crystal  case  functional  remark  thermochemical threshold at 0 K [eV]
reaction ZrCl(OH)2(g) + e⁻ → ZrCl(OH)(g) + OH⁻(g)  -  B2GP-PLYP-D3(BJ)//ωB97X-D3(BJ)  not checked against measurements; a ground state's spin is unsure  3.99
reaction InH2(OH)(g) + e⁻ → InH2(g) + OH⁻(g)  -  ωB97M-V//ωB97X-D3(BJ)  not checked against measurements  2.22
gas-phase dissociative electron attachment e⁻ + Ru(CO)3(tBu-dad) → Ru(CO)3⁻ + tBu-dad  tBu-dad: 1,4-di-tert-butyl-1,4-diazabutadiene  B2GP-PLYP-D3(BJ)//ωB97X-D3(BJ)  not checked against measurements; spin-contaminated  0.59
gas-phase dissociative ionization e⁻ + Ga(CH2tBu)Cl2 → GaCl2⁺ + CH2tBu + 2 e⁻  -  ωB97M-V//ωB97X-D3(BJ)  not checked against measurements  11.29
gas-phase DEA reaction LaCl3(NH3) + e⁻ → LaCl2(NH3)⁻ + Cl  -  B2GP-PLYP-D3(BJ)//ωB97X-D3(BJ)  not checked against measurements  4.70
the gas-phase dissociative electron attachment e⁻ + SiCl2(OSiH3) → SiCl(OSiH3)⁻ + Cl  -  PBE0-D3(BJ)//ωB97X-D3(BJ)  not checked against measurements  2.13
gas-phase dipolar dissociation e⁻ + InOI → InO⁺ (ion–neutral complex) + I⁻ + e⁻  -  CCSD(T)//ωB97X-D3(BJ)  not checked against measurements  8.17
the gas-phase ion-pair formation e⁻ + InH2Et → InHEt⁺ + H⁻ + e⁻  -  ωB97M-V//ωB97X-D3(BJ)  not checked against measurements  8.40
gas-phase dissociative ionization e⁻ + CF3CH=CHF → CF3CHCF⁺ (rearranged) + H + 2 e⁻  parent molecule: (E)-1,3,3,3-tetrafluoropropene  ωB97M-V//ωB97X-D3(BJ)  -  11.71
dissociative electron attachment to gas-phase CHF2CHF producing CHF2⁻ and CHF  parent molecule: 1,2,2-trifluoroethyl radical  r2SCAN-D4//ωB97X-D3(BJ)  not checked against measurements  3.36
the gas-phase dissociative electron attachment e⁻ + HfEt(NMe2) → HfEt + NMe2⁻  -  ωB97M-V//ωB97X-D3(BJ)  not checked against measurements; the spin-orbit correction may lower a closed shell slightly too much  3.47
gas-phase DEA reaction RhH(PF3) + e⁻ → Rh(PF3) + H⁻  -  r2SCAN-D4//ωB97X-D3(BJ)  not checked against measurements  2.20
gas-phase dissociative ionization e⁻ + B(OiPr)3 → B(OiPr)2 + OiPr⁺ (rearranged) + 2 e⁻  -  B2GP-PLYP-D3(BJ)//ωB97X-D3(BJ)  not checked against measurements  11.42
the gas-phase dissociative ionization e⁻ + SnCp(OH) → SnCp⁺ + OH + 2 e⁻  -  PBE0-D3(BJ)//ωB97X-D3(BJ)  not checked against measurements  9.04
reaction C2H5Cl(g) + e⁻ → CH3CHCl⁺(g) + H⁻(g) + e⁻  parent molecule: chloroethane  CCSD(T)//ωB97X-D3(BJ)  not checked against measurements  11.26
the gas-phase dissociative electron attachment e⁻ + AsCl3 → AsCl2 + Cl⁻  -  CCSD(T)//ωB97X-D3(BJ)  not checked against measurements  -0.40
the gas-phase dissociative electron attachment e⁻ + MoH(CO)4 → MoH(CO)3⁻ + CO  -  CCSD(T)//ωB97X-D3(BJ)  not checked against measurements  -1.64
gas-phase DEA reaction InH2Cl + e⁻ → InH2 + Cl⁻  -  CCSD(T)//ωB97X-D3(BJ)  not checked against measurements  0.67
SiHCl⁺ + F + 2e⁻ channel in electron ionization of gaseous SiHFCl  -  CCSD(T)//ωB97X-D3(BJ)  not checked against measurements  14.27
electron-impact ion-pair formation from gas-phase C3F8 producing C2F5⁻ and CF3⁺  parent molecule: octafluoropropane  ωB97M-V//ωB97X-D3(BJ)  not checked against measurements  10.98
gas-phase dissociative ionization e⁻ + GaCl(NMe3) → Ga(NMe3) + Cl⁺ + 2 e⁻  -  ωB97M-V//ωB97X-D3(BJ)  not checked against measurements  17.86
the gas-phase dissociative electron attachment e⁻ + B(NH2)3 → B(NH2)2 + NH2⁻  -  ωB97M-V//ωB97X-D3(BJ)  not checked against measurements  4.75
the gas-phase dissociative ionization e⁻ + NHBr → NBr⁺ + H + 2 e⁻  -  ωB97M-V//ωB97X-D3(BJ)  not checked against measurements  13.91
gas-phase dissociative ionization e⁻ + ZnEt2(PMe3) → ZnEt(PMe3)⁺ + C2H5 + 2 e⁻  -  r2SCAN-D4//ωB97X-D3(BJ)  not checked against measurements  7.01